Formula  Symmetry  Theory  Remark  Result
CrGeMoO6  #113  r2SCAN+U  -  atomic volume 10 A^3/atom
Al3MnGe  #1  r2SCAN  the magnetic order is undecided  magnetic moment per atom 0.1 μ_B/atom
InCuBiSe4  #12  r2SCAN+rVV10  -  formation energy from the elements -0.4 eV per atom
Pd7B3(30-31) surface  #186  r2SCAN  -  E_surf 1.7 J/m²
Au2SbO3  #2  r2SCAN+rVV10  -  mass density 11.65 g cm⁻³; E_compound − E_competing phases 73 meV per atom; cohesive energy 3.98 eV per atom; density of states at the Fermi energy 0.13 per eV per atom
TcZrO4  #113  r2SCAN  -  maximum local magnetic moment 1.63 μB; magnetization 0.00 T; energy of the lowest non-ferromagnetic order relative to the ferromagnetic state -113 meV per magnetic atom
Fe2NbLiSiP  #129  r2SCAN  -  G-modulus 67 GPa; Young's modulus 167 GPa
TiMoRe2  Fm-3m  r2SCAN  -  mass density 14.23 g cm⁻³; E_compound − E_competing phases -30 meV per atom; cohesive energy 6.69 eV per atom; density of states at the Fermi energy 0.32 per eV per atom